Calculated properties

We ran r²SCAN on PbHfS3 [R3c] and found that its calculated least direct gap is 1.68 eV.